When a surface In atom (bonded to 5 O; 1.5 Å below the adsorbate-free surface's top heavy atom) beside the adsorbed product of the step O-H* + Si2Cl6 → O-Si(SiCl3)Cl2* + HCl (SiCl3 = trichlorosilyl) on In<sub>2</sub>O<sub>3</sub>(111) (bixbyite, hydroxylated, bridging OH: 3.4 nm⁻²) (adsorbed at an areal density of 0.56/nm²) is calculated with r²SCAN ΔSCF on r²SCAN+rVV10 geometries (remark: its lab check passed, but had no case like this; the product may have lower forms), the In 3d5/2 relative binding energy (substrate line set to zero) is 0.49 eV, the initial-state contribution to the In 3d5/2 core-level shift relative to the substrate peak is 0.46 eV and the final-state (screening) contribution to the In 3d5/2 binding energy shift from the substrate line is 0.03 eV.

We ran r²SCAN ΔSCF on r²SCAN+rVV10 geometries on an In atom (in C2H6In; bonded to 2 C, and to 2 S of the surface) of the adsorbed product of the step S-H* + InMe3 → S-InMe2* + CH4 on zinc-blende ZnS(110), with one H2S for each top Zn, a third of them split into SH and H (coverage 0.82 per nm²) (remark: not checked against measurements; the surface is metastable, as it has a lower form; the product may have lower forms) and found that its In 3d5/2 binding energy shift relative to In bonded to 3 C in gas-phase trimethylindium is -1.07 eV, its initial-state component of the In 3d5/2 CLS relative to In bonded to 3 C in gaseous TMIn is 0.47 eV and its indium 3d5/2 core-level shift, final-state component, relative to In bonded to 3 C in gaseous trimethylindium (TMIn) is -1.54 eV.

When an In atom (bonded to 3 C, and to O of the surface) of intact adsorbed InMe3 on clean (001) face of HfO<sub>2</sub> in the monoclinic phase (adsorbed at an areal density of 0.95/nm²) is calculated with HSE06 ΔSCF on r²SCAN+rVV10 geometries (remark: not checked against measurements; the surface is metastable, as it has a lower form), the In 3d5/2 binding energy shift relative to In bonded to 3 C in gas-phase trimethylindium is -0.27 eV.

When an In atom (in CH3In; bonded to C, and to 3 Si and 3 Co of the surface) of reacted InMe3 (split into CH3In (on Co and Si), CH3 (on Co and Si) and CH3 (on Si)) on bare CoSi2(111), ending in a Si-Co-Si trilayer (coverage 0.91 per nm²) is calculated with PBEsol ΔSCF on r²SCAN+rVV10 geometries (remark: not checked against measurements; other products may be lower), the work-function-corrected In 3d5/2 core-level shift relative to In bonded to 3 C in gaseous InMe3 (adsorbate-free surface Φ added) is -1.32 eV.